DFT (r2SCAN) gives an O atom (bonded to 3 In and 1 Zn; 3.96 Å from the defect) at interstitial H (charge +1; as a hydroxyl; nearest metals In at 2.6 Å, Zn at 2.6 Å, Ga at 2.7 Å, In at 2.8 Å and Zn at 2.8 Å) in a-InGaZnO₄ (low density, 5.24 g/cc) (remark: not checked against measurements; a learned potential made the glass; without the cell's charged background, about 0.2 eV higher per unit of positive charge; with the core hole its sign may differ) an initial-state O 1s core-level binding energy shift relative to the O average in the defect-free film of -0.26 eV and an O 1s binding energy shift without final-state effects, relative to the same atom in the absence of the defect of 0.04 eV.